[optB88-vdW//rev-vdW-DF2] the reaction CHC(C)C* → CHCC* + C* on Ru(10-15) (remark: the same calculation in rev-vdW-DF2 missed its lab check): activation energy (Ea) relative to the adsorbed reactant state = 0.69 eV
[r²SCAN+rVV10//rev-vdW-DF2] the reaction CCN* → CN* + C* on Co/Si-terminated CoSi(100) (remark: the same calculation in rev-vdW-DF2 missed its lab check; the slab's lower magnetic state isn't used): activation energy (Ea) relative to the adsorbed reactant state = 1.90 eV